RhRu [No. 166], (11-20) face, 8.0 Å slab / PBEsol / avg. NN distance r_NN: 2.543 Å / extent of the slab's atomic coordinates along the surface normal: 6.506 Å / smallest interatomic separation: 2.505 Å